Simulation summary

PBEsol gives WRh5 (Amm2) a lowest zone-center optical phonon frequency (negative if imaginary) of 96.96 1/cm. PBEsol predicts that tetragonal Ti2MoAl (P4/mmm) has a lowest zone-center optical phonon frequency (negative if imaginary) of 174.0 1/cm. PBEsol predicts that Mg3Y2Cu (P63/mmc) has a lowest zone-center optical phonon frequency (negative if imaginary) of 22.96 1/cm. PET-OMat-S (machine-learned potential) gives tetragonal Zr3NbPd2 (P4/mmm) a lowest zone-center optical phonon frequency (negative if imaginary) of 71.45 1/cm. PBEsol predicts that orthorhombic CaO3 (Aea2) has a lowest zone-center optical phonon frequency (negative if imaginary) of 88.64 1/cm, a mean clamped-ion dielectric constant of 3.279 and a directionally averaged long-wavelength refractive index of 1.811. MACE-MPA-0 (machine-learned potential) gives orthorhombic AgIn5 (Cmmm) a lowest zone-center optical phonon frequency (negative if imaginary) of 33.23 1/cm. PET-MAD-S 1.6 (machine-learned potential) predicts that monoclinic Pd3Au4Cu (C2/m) has a lowest zone-center optical phonon frequency (negative if imaginary) of 60.33 1/cm. PET-OMat-S (machine-learned potential) predicts that monoclinic Cu2CdSiS3Se (Cm) has a lowest zone-center optical phonon frequency (negative if imaginary) of 51.60 1/cm. PBEsol predicts that VMnGa (I4mm) has a lowest zone-center optical phonon frequency (negative if imaginary) of 185.5 1/cm. PET-OMat-S+D3(BJ) (machine-learned potential) gives rhombohedral HgZn4SeTe4 (R3m) a lowest zone-center optical phonon frequency (negative if imaginary) of 21.05 1/cm. SevenNet-l3i5 (machine-learned potential) predicts that CoPt2Ni4 (R3m) has a lowest zone-center optical phonon frequency (negative if imaginary) of 42.37 1/cm. PET-OMat-S (machine-learned potential) predicts that tetragonal PdAu4Ag3 (I4/mmm) has a lowest zone-center optical phonon frequency (negative if imaginary) of 57.16 1/cm. PET-OMat-S (machine-learned potential) gives tetragonal Fe2Pt5Ni3 (P4/mmm) a lowest zone-center optical phonon frequency (negative if imaginary) of 43.43 1/cm. SevenNet-l3i5 (machine-learned potential) gives rhombohedral Ni3Ge2 (R-3m) a lowest zone-center optical phonon frequency (negative if imaginary) of 58.15 1/cm. SevenNet-0 (machine-learned potential) gives Nb5IrRh4 (P4/mmm) a lowest zone-center optical phonon frequency (negative if imaginary) of 37.84 1/cm. PET-OMAD-S (machine-learned potential) predicts that Hf5NbIn2 (I4/mmm) has a lowest zone-center optical phonon frequency (negative if imaginary) of 74.35 1/cm. PET-MAD-S 1.6 (machine-learned potential) gives tetragonal Zr4PtSi (P4/mcc) a lowest zone-center optical phonon frequency (negative if imaginary) of 93.12 1/cm. PBEsol predicts that orthorhombic Mn2Fe2Co (Fmmm) has a lowest zone-center optical phonon frequency (negative if imaginary) of 70.27 1/cm. PET-MAD-S 1.6 (machine-learned potential) gives TiTaNbRu3 (P4mm) a lowest zone-center optical phonon frequency (negative if imaginary) of 78.59 1/cm. PBEsol gives WNi2Cu (P4/mmm) a lowest zone-center optical phonon frequency (negative if imaginary) of 134.2 1/cm. PBEsol gives trigonal SrAu2AgAl2 (P-3m1) a lowest zone-center optical phonon frequency (negative if imaginary) of 65.09 1/cm. PBEsol gives tetragonal Ta2Nb2CrN5 (I4mm) (remark: not the ground state) a lowest zone-center optical phonon frequency (negative if imaginary) of 57.52 1/cm. PET-MAD-S 1.6 (machine-learned potential) predicts that hexagonal AgGa3Al (P63mc) has a lowest zone-center optical phonon frequency (negative if imaginary) of 13.88 1/cm. PET-MAD-S 1.6 (machine-learned potential) gives orthorhombic InGaBSb3 (Imm2) a lowest zone-center optical phonon frequency (negative if imaginary) of 47.02 1/cm. rVV10 predicts that monoclinic WMoSSe3 (P21/m) has a lowest zone-center optical phonon frequency (negative if imaginary) of 22.02 1/cm. PET-OMAD-S (machine-learned potential) predicts that hexagonal Ti4C2PSe (P-6m2) has a lowest zone-center optical phonon frequency (negative if imaginary) of 150.2 1/cm. PBEsol gives tetragonal Na2HgSnSe4 (I-4) a lowest zone-center optical phonon frequency (negative if imaginary) of 28.42 1/cm. PET-OMat-S (machine-learned potential) predicts that hexagonal NaGeSb (P63mc) has a lowest zone-center optical phonon frequency (negative if imaginary) of 29.40 1/cm. PET-OMat-S (machine-learned potential) predicts that SrNi2Ga2 (Fddd) has a lowest zone-center optical phonon frequency (negative if imaginary) of 52.55 1/cm. PBEsol predicts that SnGe4S2Te3 (R3m) has a lowest zone-center optical phonon frequency (negative if imaginary) of 36.92 1/cm. PBEsol predicts that hexagonal ZrFeSb (P63mc) has a lowest zone-center optical phonon frequency (negative if imaginary) of 118.7 1/cm. Stillinger-Weber (force field) predicts that rhombohedral HgZn4Te5 (R3m) has a lowest zone-center optical phonon frequency (negative if imaginary) of 27.18 1/cm.